First-principles data

PBEsol predicts that LaLiBi2 (space group P4/nmm) (on the lattice of LaPdBi2) has a density of states within about 0.2 eV of the Fermi energy of 0.281 states/eV per atom.